Task: estimate the DFT-r2SCAN result for a (011)-oriented orthorhombic VRh2Zn surface [Pmmm] (VZn-terminated, with 2 Rh beneath).
Answer: workfunction 4.56 eV

Task: estimate the r2SCAN+rVV10 with HSE06 band edges result for a F substitutional on Se in B1 strontium selenide (in the growth that favours it most) (remark: further charges may be stable).
Answer: defect formation enthalpy with the Fermi energy at midgap -0.03 eV

Q: What does DFT-r2SCAN give for a (010)-oriented orthorhombic LaPdIn2 surface [Cmcm] (La-terminated, with 2 In beneath)?
A: The workfunction is 3.02 eV.

Q: What does r2SCAN+rVV10 give for a (010)-oriented monoclinic Sr3Au4Sb2 surface [C2/m] (Sr3Au4Sb2-terminated, with Sr3Au4Sb2 beneath)?
A: The surface relaxation Δz of the outer Au atoms (relative to the slab center, outward positive) is -0.16 Å and the surface relaxation Δz of the outer Sb atoms (relative to the slab center, outward positive) is 0.24 Å.

Task: estimate the r2SCAN+rVV10 with HSE06 band edges result for a Se-on-Mo antisite in hexagonal W2MoSe6 [P-6m2] (in the growth that favours it most).
Answer: defect formation energy at the valence band maximum (q = +1) 2.91 eV, defect formation energy at the valence band maximum (q = 0) 3.06 eV, defect formation energy at the valence band maximum (q = -1) 3.76 eV and defect formation energy at the valence band maximum (q = -2) 5.03 eV

Task: estimate the DFT-r2SCAN result for a neutral Sc vacancy in tetragonal Sc2Fe3Si5 [P4/mnc] (Sc-rich).
Answer: energy of formation with atoms fixed at their unrelaxed positions 3.92 eV and change in total magnetic moment 1.8 μB

Task: estimate the DFT-r2SCAN result for a statistically disordered mixed crystal of Zr5Pt1.5Ir1.5 [P63/mcm].
Answer: mean first-shell distance R for Zr–Pt pairs 2.90 Å, mean first-shell distance R for Zr–Ir pairs 2.87 Å, average first-neighbour Pt–Pt interatomic distance 3.20 Å, mean first-shell distance R for Pt–Ir pairs 3.20 Å and average first-neighbour Ir–Ir interatomic distance 3.22 Å

Q: What does r2SCAN with HSE06 band edges give for a Fe substitutional on Ta in orthorhombic tantalum(V) nitride (site 8f at 0 0.13 0.56) (remark: further charges may be stable)?
A: The ZPL energy for hole capture by the -2 charge state is 1.23 eV, the relaxation energy for hole capture in charge state -2 is 0.57 eV, the average phonon energy ⟨ħω⟩ for hole trapping at a defect of charge -2 is 53 meV, the lower limit of the Huang-Rhys parameter for hole capture at q = -2 is 10.6, the classical energy barrier for hole capture by multiphonon emission at charge -2 is 0.19 eV and the photoluminescence peak energy for radiative recombination of a valence-band hole with the defect in charge state -2 is 0.66 eV.

Task: estimate the PBE0 result for a pair made of a F substitutional on O and a F substitutional on O in hexagonal germanium dioxide.
Answer: (2+/0) defect level above the top of the valence band 3.53 eV and (0/2-) defect level above the top of the valence band 5.76 eV

Q: What does DFT-r2SCAN give for trigonal SrBi2O6 [P-31m]?
A: The enthalpy of formation is -1.49 eV per atom.

Q: What does r2SCAN with HSE06 band edges give for a Be vacancy in chalcopyrite BeSnAs2 (in the growth that favours it most)?
A: The defect formation enthalpy with the Fermi energy at midgap is 1.40 eV.

Task: estimate the r2SCAN with HSE06 band edges result for a H interstitial defect in monoclinic AuAsO4 [C2/c] (in equilibrium with the phases into which the crystal would decompose).
Answer: defect formation energy at the valence band maximum (q = +1) -0.90 eV, defect formation energy at the valence band maximum (q = 0) 1.02 eV and defect formation energy at the valence band maximum (q = -1) 4.44 eV

Q: What does DFT-HSE06 give for a pair made of a La substitutional on Hf and an In substitutional on Hf in monoclinic hafnium oxide [P21/c]?
A: The metastable (-/2-) defect level above the top of the valence band is 1.29 eV and the metastable (-/2-) defect level below the bottom of the conduction band is 4.39 eV.

Q: What does r2SCAN with HSE06 band edges give for Ba on Cs's site in Cs2UO2(P2O7) [Pmmn] (site 4e at 0.25 0.07 0.48) (remark: further charges may be stable)?
A: The number of singly occupied orbitals in the +1 charge state is 0.00 and the number of singly occupied orbitals in the 0 charge state is 1.

Task: estimate the DFT-r2SCAN result for a dilute C substitutional on N in cubic Sc3GaN [Pm-3m] (remark: with a chemical potential of -4.81 eV for the replaced atom).
Answer: solution energy E_sol (elemental solute reference) -2.38 eV

Task: estimate the DFT-r2SCAN result for a neutral W vacancy in WFe4Pt5 [P4/mmm] (W-rich).
Answer: defect formation enthalpy ΔHf 1.13 eV

Task: estimate the DFT-HSE06 result for a Zn vacancy in orthorhombic CdZn4Se4S [Imm2] (site 4d at 0 0.2 0.02) (remark: further charges may be stable).
Answer: (2+/0) defect level above the top of the valence band 0.43 eV, (2+/0) defect level below the bottom of the conduction band 1.87 eV, (0/-) defect level above the top of the valence band 0.80 eV, (0/-) defect level below the bottom of the conduction band 1.50 eV, (-/2-) defect level above the top of the valence band 0.83 eV and (-/2-) defect level below the bottom of the conduction band 1.47 eV

Task: estimate the PBE0 result for C on O's site next to interstitial Cu in α-Al2O3 [R-3c] (remark: the host may rearrange around C_O–Cu_i(+3); a level of C_O–Cu_i may be missing).
Answer: metastable (3+/2+) defect level above the top of the valence band 2.81 eV

Q: What does r2SCAN+rVV10 with HSE06 band edges give for a C vacancy in monoclinic C20H4F10O6 [P21/c] (site 4e at 0.33 0.7 0.42)?
A: The (0/-) defect level above the top of the valence band is 3.50 eV and the (0/-) defect level below the bottom of the conduction band is 1.16 eV.

Q: What does DFT-HSE06 give for a (110)-oriented orthorhombic BaLa2Cr2TiO9 surface [Cmmm] (BaO-terminated, with CrO2 beneath, from the bulk band edges)?
A: The conduction band minimum below the vacuum level is 0.12 eV.

Q: What does DFT-r2SCAN give for a random alloy of Cr0.5Ti0.5B2 [P6/mmm]?
A: The mean first-shell distance R for Cr–B pairs is 2.33 Å and the mean first-shell distance R for Ti–B pairs is 2.35 Å.

Task: estimate the r2SCAN+rVV10 result for triclinic PuSe2Br2 [P-1].
Answer: atomic volume 30.8 Å³ per atom

Task: estimate the DFT-r2SCAN result for a (101)-oriented tetragonal Nb5Ge3 surface (terminated by a half-occupied layer of Ge, with Nb beneath).
Answer: surface energy 2.31 J/m2

Q: What does DFT-r2SCAN give for the (100) surface of YBiF6 [Fm-3m] (ending in F over YBiF4, from the bulk band edges)?
A: The conduction band minimum below the vacuum level is 2.78 eV.